Calculations on Hf3TiO2 (C2/m) with DFT (r2SCAN) yield a volumetric mass density of 11.76 g/cc, a mean nearest-neighbour (NN) spacing of 2.210 Å, a unit-cell edge length a of 9.998 Å, a cell length b of 6.195 Å, a lattice parameter c of 7.497 Å and a cell angle beta (conventional cell) of 131.5 degrees.
With hybrid DFT (HSE06), we obtain for RbInAsH (P63mc) a volumetric mass density of 4.314 g/cc, a mean nearest-neighbour (NN) spacing of 2.286 Å, a unit-cell edge length a of 4.346 Å, a lattice parameter c of 13.00 Å and an avg. 1NN shell distance (In site) of 1.828 Å.
With hybrid DFT (HSE06), we obtain for Ca3SbBrCl2 (P4/mmm) a volumetric mass density of 2.981 g/cc, a mean nearest-neighbour (NN) spacing of 2.985 Å, a unit-cell edge length a of 6.063 Å, a lattice parameter c of 5.954 Å and a mean distance d_avg of the 6 nearest atoms from the Sb site of 3.013 Å.
Calculations on Ta3Ru3GeSi2 (P-62m) with DFT (r2SCAN) yield a volumetric mass density of 12.11 g/cc, a mean nearest-neighbour (NN) spacing of 2.511 Å, a unit-cell edge length a of 6.329 Å, a lattice parameter c of 3.855 Å and a mean distance d_avg of the 11 nearest atoms from the Ta site of 2.842 Å.